First-principles data

formula & system & functional & remark & result \\
\hline
interfacial Zn in the Cu(111)/SiO$_2$(0001) coincidence interface (crystalline SiO$_2$, α-quartz structure, O-terminated) & one solute per 0.66 nm² of interface, lattice-matched at 4:1 surface cells with a 0° twist, mismatch strain of 2.8% and 2.8% taken up by SiO$_2$ & DFT-PBEsol & the same calculation in r2SCAN missed its lab check; an idealized interface, with no sites tried inside the SiO2; the conductor would break within itself first; the bare oxygen-rich face may have a lower form & change in ideal work of separation per segregant atom, Rice-Wang thermodynamic model, segregant on the Cu fracture surface (negative if embrittling) 0.05 eV \\
Al on the Si site at the Si-terminated NiSi$_2$(111)/Si-terminated 3C-SiC(111) coincidence interface & one solute per 1.13 nm² of interface, lattice-matched at 9:13 surface cells with a 13.9° twist, mismatch strain of 2.9% and 2.9% taken up by SiC & DFT-r2SCAN & this method missed its lab check; an idealized interface, with no sites tried inside the SiC; the conductor would break within itself first & effect of solute on work of separation, per solute atom, Rice-Wang (positive = cohesion-enhancing, negative = embrittling), NiSi$_2$-side fracture surface carrying the solute -0.14 eV; change in work of separation per unit area, solute on the NiSi$_2$ fracture surface -0.02 J m⁻² \\
Pd impurity at the coincidence interface of (110)-oriented Mo and (0001)-oriented Ru & interfacial solute density of one atom per 1.05 nm², 15:16 surface cells in coincidence at 24.7°, ruthenium layer strained by 3% and 0.9% & RPBE & the same calculation in r2SCAN missed its lab check; an idealized interface, with no sites tried inside the Ru & change in ideal work of separation per segregant atom, Rice-Wang thermodynamic model, segregant on the Ru fracture surface (negative if embrittling) -0.15 eV \\
Ti substituting for Si at the (101) twin boundary in MnP-type NiSi & one solute atom per 1.01 nm² & DFT-PBEsol & not checked against measurements; the fracture surfaces are metastable & change in Griffith work of interfacial separation per solute atom (Rice-Wang, negative if embrittling), solute at the energetically preferred site on either fracture surface 0.23 eV \\
V-doped Cu Σ5 (310)[001] symmetric tilt grain boundary (fcc) & 1 solute atom per 0.81 nm² & RPBE & only its sign in r2SCAN was checked against measurements & Rice-Wang embrittlement energy per solute atom, signed negative for embrittlers and positive for cohesion enhancers, solute not redistributed after cleavage 0.84 eV \\
Ni-site Ti at the commensurate NiAl(110)/TaN(0001) heterointerface, with TaN in the WC structure type and Ta-terminated & one solute per 1.51 nm² of interface, lattice-matched at 13:20 surface cells with a 16.1° twist, mismatch strain of 1.5% and -0.6% taken up by TaN & RPBE & the same calculation in r2SCAN missed its lab check; an idealized interface, with no sites tried inside the TaN; the conductor would break within itself first & effect of solute on work of separation, per solute atom, Rice-Wang (positive = cohesion-enhancing, negative = embrittling), TaN-side fracture surface carrying the solute 0.25 eV \\
Zn-doped Ir Σ5 (310)[001] symmetric tilt grain boundary (fcc) & 1 solute atom per 0.94 nm² & RPBE & only its sign in r2SCAN was checked against measurements & Rice-Wang embrittlement energy per solute atom, signed negative for embrittlers and positive for cohesion enhancers, solute not redistributed after cleavage -0.40 eV \\
Sn substituting for Si at the coincidence interface of Si-terminated CoSi2(111) with β-Si3N4(0001) & one solute atom per 0.49 nm², matched at 4:1 surface cells, rotated by 0°, Si3N4 strained by -1.2% and -1.2% & DFT-r2SCAN & this method missed its lab check; an idealized interface, with no sites tried inside the Si3N4; depends on the coverage, as the cell is narrow; the fracture surfaces are metastable; includes a transfer of charge that parted faces wouldn't have & effect of solute on work of separation, per solute atom, Rice-Wang (positive = cohesion-enhancing, negative = embrittling), Si$_3$N$_4$-side fracture surface carrying the solute -0.79 eV; change in work of separation per unit area, solute on the Si$_3$N$_4$ fracture surface -0.26 J m⁻² \\
tetragonal WSi$_2$(110) ∥ 3C-SiC(111) (Si-terminated) coincidence interface with Ti on an Si site & one solute per 0.71 nm² of interface, lattice-matched at 4:9 surface cells with a 0.2° twist, mismatch strain of -1.7% and -2.5% taken up by SiC & RPBE & the same calculation in r2SCAN missed its lab check; an idealized interface, with no sites tried inside the SiC & effect of solute on work of separation, per solute atom, Rice-Wang (positive = cohesion-enhancing, negative = embrittling), WSi$_2$-side fracture surface carrying the solute 0.06 eV \\
S solute at the (21-31) twin boundary in hexagonal close-packed Ru & 1 solute atom per 0.93 nm² & RPBE & only its sign in r2SCAN was checked against measurements & change in Griffith work of interfacial separation per solute atom (Rice-Wang, negative if embrittling), solute at the energetically preferred site on either fracture surface -2.60 eV \\
Mg substituting for Co at the coincidence interface of Si-terminated CoSi2(111) with N-terminated WC-type TaN(0001) & one solute atom per 0.86 nm², matched at 7:12 surface cells, rotated by 10.9°, TaN strained by -2.2% and -2.2% & DFT-r2SCAN & this method missed its lab check; an idealized interface, with no sites tried inside the TaN; may depend strongly on the coverage; a lower structure may exist; the clean interface may be only metastable; the conductor would break within itself first; the fracture surfaces are metastable & effect of solute on work of separation, per solute atom, Rice-Wang (positive = cohesion-enhancing, negative = embrittling), CoSi$_2$-side fracture surface carrying the solute 0.67 eV; change in work of separation per unit area, solute on the CoSi$_2$ fracture surface 0.13 J m⁻² \\
IrAl(110)/O-terminated α-quartz SiO$_2$(0001) coincidence interface with Ti substituted on Al sites & one solute per 1.27 nm² of interface, lattice-matched at 10:6 surface cells with a 0° twist, mismatch strain of 1.4% and -0.6% taken up by SiO$_2$ & DFT-r2SCAN & this method missed its lab check; an idealized interface, with no sites tried inside the SiO2; the partner has distorted; the host has moments that may be an artifact; the conductor would break within itself first; the fracture surfaces are metastable; the bare oxygen-rich face may have a lower form & effect of solute on work of separation, per solute atom, Rice-Wang (positive = cohesion-enhancing, negative = embrittling), IrAl-side fracture surface carrying the solute 0.54 eV; change in work of separation per unit area, solute on the IrAl fracture surface 0.07 J m⁻² \\
O at the coincidence interface between Mo(110) and bilayer graphene & a single solute atom per 1.12 nm², 16:22 in-plane cell ratio, misoriented by 6.2°, graphene strained -0.1%/-2.6% & r²SCAN+rVV10 & the same calculation in r2SCAN missed its lab check; an idealized interface, with no sites tried inside the graphene & change in ideal work of separation per segregant atom, Rice-Wang thermodynamic model, segregant on the Mo fracture surface (negative if embrittling) -1.02 eV; solute-induced change in work of separation, with the solute on the Mo side after fracture -0.15 J m⁻² \\
Al at the coherent interface of Rh(111) with Ru(0001) & one solute atom per 0.75 nm², matched at 1:1 surface cells, rotated by 0°, Ru strained by -0.6% and -0.6% & DFT-PBEsol & the same calculation in r2SCAN missed its lab check; an idealized interface, with no sites tried inside the Ru; the conductor would break within itself first & change in ideal work of separation per segregant atom, Rice-Wang thermodynamic model, segregant on the Rh fracture surface (negative if embrittling) -0.27 eV \\
Ru impurity at the coincidence interface of (110)-oriented Mo and (0001)-oriented Ti & interfacial solute density of one atom per 1.05 nm², 15:14 surface cells in coincidence at 0.4°, titanium layer strained by 1.4% and -0.6% & DFT-PBEsol & the same calculation in r2SCAN missed its lab check; an idealized interface, with no sites tried inside the Ti; the partner has distorted; may depend strongly on the coverage; a lower, rearranged form isn't counted & change in ideal work of separation per segregant atom, Rice-Wang thermodynamic model, segregant on the Mo fracture surface (negative if embrittling) 2.04 eV \\
Si at the Σ9 (221)[1-10] symmetric tilt grain boundary in bcc W & one solute atom per 0.90 nm² & DFT-PBEsol & only its sign in r2SCAN was checked against measurements & change in Griffith work of interfacial separation per solute atom (Rice-Wang, negative if embrittling), solute at the energetically preferred site on either fracture surface -0.35 eV \\
substitutional Sb on a Si site at the C54 TiSi$_2$(001)/bcc Ta(110) coincidence interface & area per solute atom 1.18 nm², surface unit cell ratio 6:15, rotation angle 10.7°, Ta strain 1.6% and 0.2%, axis convention a < b < c & DFT-PBEsol & the same calculation in r2SCAN missed its lab check; an idealized interface, with no sites tried inside the Ta; the conductor would break within itself first & effect of solute on work of separation, per solute atom, Rice-Wang (positive = cohesion-enhancing, negative = embrittling), TiSi$_2$-side fracture surface carrying the solute -0.91 eV \\
solute Ni at the Mo(110)/bcc-Ta(110) CSL heterointerface & interfacial solute density of one atom per 0.63 nm², 9:8 surface cells in coincidence at 19.5°, tantalum layer strained by 1.1% and 1.1% & RPBE & the same calculation in r2SCAN missed its lab check; an idealized interface, with no sites tried inside the Ta; an atom of the conductor has entered the other material & change in ideal work of separation per segregant atom, Rice-Wang thermodynamic model, segregant on the Ta fracture surface (negative if embrittling) -0.92 eV \\
Ir(111)/Ru(0001) (coherent interface, interfacial solute: Cu) & interfacial solute density of one atom per 0.77 nm², 1:1 surface cells in coincidence at 0°, ruthenium layer strained by 0.5% and 0.5% & RPBE & the same calculation in r2SCAN missed its lab check; an idealized interface, with no sites tried inside the Ru; the conductor would break within itself first & change in ideal work of separation per segregant atom, Rice-Wang thermodynamic model, segregant on the Ir fracture surface (negative if embrittling) -0.33 eV \\
Ag substituting for Al at the coincidence interface of Al-terminated θ-CuAl2(001) with two sheets of graphene & one solute atom per 1.08 nm², matched at 3:20 surface cells, rotated by 15°, graphene strained by 3.5% and -0.4% & rev-vdW-DF2 & the same calculation in r2SCAN missed its lab check; an idealized interface, with no sites tried inside the graphene & effect of solute on work of separation, per solute atom, Rice-Wang (positive = cohesion-enhancing, negative = embrittling), CuAl$_2$-side fracture surface carrying the solute -0.02 eV \\
interstitial C at the coincidence interface of Al3Sc(111) with N-terminated WC-type TaN(0001) & one solute atom per 0.87 nm², matched at 1:4 surface cells, rotated by 0°, TaN strained by -1.6% and -1.6% & RPBE & the same calculation in r2SCAN missed its lab check; an idealized interface, with no sites tried inside the TaN; the conductor would break within itself first; the fracture surfaces are metastable & effect of solute on work of separation, per solute atom, Rice-Wang (positive = cohesion-enhancing, negative = embrittling), TaN-side fracture surface carrying the solute 0.18 eV \\
Pd at the Σ9 (221)[1-10] symmetric tilt grain boundary in bcc Mo & one solute atom per 0.89 nm² & DFT-r2SCAN & only its sign was checked against measurements & change in Griffith work of interfacial separation per solute atom (Rice-Wang, negative if embrittling), solute at the energetically preferred site on either fracture surface -0.47 eV; W$_{sep}$(segregated) − W$_{sep}$(clean), solute at the lowest-energy site on either fracture surface -0.08 J m⁻² \\
Pt segregant at the Al-terminated Rh(111)/α-Al$_2$O$_3$(0001) coincidence interface & one solute per 0.75 nm² of interface, lattice-matched at 3:1 surface cells with a 30° twist, mismatch strain of -2.2% and -2.2% taken up by Al$_2$O$_3$ & RPBE & the same calculation in r2SCAN missed its lab check; an idealized interface, with no sites tried inside the Al2O3; the cell's two interfaces act on each other across the thin layer & change in ideal work of separation per segregant atom, Rice-Wang thermodynamic model, segregant on the Rh fracture surface (negative if embrittling) -0.31 eV \\
Ru at the Mo(110)/TaN(0001) coincidence interface with N-terminated WC-type TaN & one solute per 1.05 nm² of interface, lattice-matched at 15:14 surface cells with a 0.4° twist, mismatch strain of 1.4% and -0.7% taken up by TaN & DFT-r2SCAN & this method missed its lab check; an idealized interface, with no sites tried inside the TaN; the fracture surfaces are metastable & effect of solute on work of separation, per solute atom, Rice-Wang (positive = cohesion-enhancing, negative = embrittling), TaN-side fracture surface carrying the solute 0.88 eV; change in work of separation per unit area, solute on the TaN fracture surface 0.13 J m⁻² \\